Calculated properties

Calculations on TlOs(PO4)2 (P-3) with DFT-r2SCAN yield a conduction-band effective mass of 4.00 m_0.

With r2SCAN+rVV10, we obtain for Cs4Ca3PuCl12 (Im-3m) a conduction-band effective mass of 2.10 m_0.

Calculations on Lu3BiO3 (C2/m) with DFT-r2SCAN yield a conduction-band effective mass of 3.20 m_0.

With DFT-r2SCAN, we obtain for plutonia (Fm-3m) a conduction-band effective mass of 6.40 m_0.

With DFT-r2SCAN, we obtain for CsRbMgSn (Amm2) a conduction-band effective mass of 0.29 m_0.

With r2SCAN+rVV10, we obtain for LiTl2PaTe4 (P2/m) a conduction-band effective mass of 5.90 m_0.

With r2SCAN+U, we obtain for BaMn3Fe3O11 (Cmcm) a conduction-band effective mass of 3.60 m_0.

With r2SCAN+rVV10, we obtain for C7H7MnN7O (Cc) a conduction-band effective mass of 8.30 m_0.

Calculations on SrNi4O8 (R-3m) with r2SCAN+U yield a conduction-band effective mass of 2.80 m_0.

With r2SCAN+U+rVV10, we obtain for MnPuI6 (P-31m) a conduction-band effective mass of 17.00 m_0.

With DFT-r2SCAN, we obtain for benitoite (BaTiSi3O9) a conduction-band effective mass of 6.20 m_0.

Calculations on KGdGeS4 (P21) with r2SCAN+rVV10 yield a conduction-band effective mass of 2.60 m_0.

Calculations on C9H9NO3S (P-1) with r2SCAN+rVV10 yield a conduction-band effective mass of 5.70 m_0.

With r2SCAN+rVV10, we obtain for C2H6N2O (P21/c) a conduction-band effective mass of 0.95 m_0.

Calculations on RbICl4 (I4/mcm) with r2SCAN+rVV10 yield a conduction-band effective mass of 1.30 m_0.

Calculations on CsScP2SeS6 (C2) with r2SCAN+rVV10 yield a conduction-band effective mass of 0.91 m_0.

With r2SCAN+U, we obtain for 15R-barium manganese trioxide a conduction-band effective mass of 5.60 m_0.

With r2SCAN+U, we obtain for CuCo3(PO4)4 (Pm) a conduction-band effective mass of 1.40 m_0.

With DFT-r2SCAN, we obtain for Ca2OTe (P4/nmm) a conduction-band effective mass of 0.37 m_0.

With r2SCAN+U+rVV10, we obtain for FeH2C8O8F12 (P-1) a conduction-band effective mass of 45.00 m_0.

With r2SCAN+rVV10, we obtain for Tl2PuCl6 (C2/m) a conduction-band effective mass of 14.00 m_0.

Calculations on Na3ReO4(OH)2 (P21/m) with DFT-r2SCAN yield a conduction-band effective mass of 7.20 m_0.

With DFT-r2SCAN, we obtain for K7PbBi2B15O30 (R32) a conduction-band effective mass of 3.20 m_0.

Calculations on GdIrBr6 (C2) with r2SCAN+rVV10 yield a conduction-band effective mass of 2.20 m_0.